SCAN+rVV10 run on CrCoF6 [R-3] (remark: doubtful: the run may have ended in a false, metastable or unconverged electronic or spin state) finished: N(E) within ~0.2 eV of E_F = 0.644 states/eV per atom, electron spin polarization in an energy window around E_F = -100 %